clean TiN(100) surface, reaction Si2Cl6 → SiCl3* + SiCl3* at a full inhibitor layer of butanethiol (bound by BuSH → C4H9S* + ½ H2; 5.6 per nm²), lateral cell area: 1.78 nm²
functional: rev-vdW-DF2//r2SCAN+rVV10
remark: not checked against measurements; from a constrained structure, not a true saddle; the inhibitors move aside, over an unknown barrier; the reference layer relaxed to a lower form
energy of the transition state with respect to the separated reactants: 5.92 eV
transition-state energy relative to the adsorbed state: 6.26 eV
change in transition-state energy on inhibition, inhibited minus uninhibited, most favourable site on each surface: 8.21 eV

Ru(0001) surface with a full monolayer of hydrogen adsorbed at fcc sites, reaction MoOCl4 → MoOCl3* + Cl*, lateral cell area: 1.01 nm²
functional: optB88-vdW//r2SCAN+rVV10
remark: r2SCAN+rVV10 missed its lab check on barriers; the saddle may be that of another motion
energy of the transition state with respect to the separated reactants: -0.12 eV

clean Cu(111) surface, reaction Mo(C6H6)2 → Mo(C6H6)* + C6H6*, lateral cell area: 0.88 nm²
functional: optB88-vdW//r2SCAN+rVV10
remark: r2SCAN+rVV10 missed its lab check on barriers; a lower path may exist; a structure isn't fully relaxed; crowded by its periodic images
energy of the transition state with respect to the separated reactants: 0.79 eV

clean W(110) surface, reaction [C5H15N2Si]* + Hf(NMe2)4 → NMe2* + [C5H15N2Si]Hf(NMe2)3* (Hf(NMe2)4 = tetrakis(dimethylamido)hafnium) at a full inhibitor layer of tris(dimethylamino)(methyl)silane (bound by SiMe(NMe2)3 → SiC5H15N2* + C2H6N*; 1.3 per nm²), lateral cell area: 1.48 nm²
functional: optB88-vdW//r2SCAN+rVV10
remark: not checked against measurements; from a constrained structure, not a true saddle
energy of the transition state with respect to the separated reactants: 2.84 eV
transition-state energy relative to the adsorbed state: 3.92 eV

amorphous HfO2 with 6.7 F per nm², reaction Ru(tmm)(CO)3 → Ru(tmm)(CO)2* + CO (Ru(tmm)(CO)3 = tricarbonyl(trimethylenemethane)ruthenium) at a full inhibitor layer of butanethiol (bound by BuSH + F* → C4H9S* + HF; 4.2 per nm²), 1.19 nm² cell
functional: r2SCAN+rVV10
remark: not checked against measurements; a higher saddle may lie on the way; a surface atom is drawn up, over an unknown barrier; an unconfirmed saddle; one patch of a glass that a learned potential made; the slab has a lower form
energy of the transition state with respect to the separated reactants: 2.48 eV
transition-state energy relative to the adsorbed state: 3.17 eV
change in transition-state energy on inhibition, inhibited minus uninhibited, most favourable site on each surface: 1.85 eV

a-SiO<sub>2</sub> slab with 4.1 surface OH per nm², reaction O-[C3H9Si]* + Mn(iPr-amd)2 → O-Mn(iPr-amd)* + [C3H9Si]iPr-amd (Mn(iPr-amd)2 = bis(N,N'-diisopropylacetamidinato)manganese) at a full inhibitor layer of (dimethylamino)trimethylsilane (bound by SiMe3(NMe2) + H* → SiC3H9* + C2H7N; 2.8 per nm²), lateral cell area: 1.45 nm²
functional: HSE06-D3(BJ)//r2SCAN+rVV10
remark: not checked against measurements; a higher saddle may lie on the way; an unconfirmed saddle; one patch of a glass that a learned potential made; the slab has a lower form
energy of the transition state with respect to the separated reactants: 2.74 eV
transition-state energy relative to the adsorbed state: 3.67 eV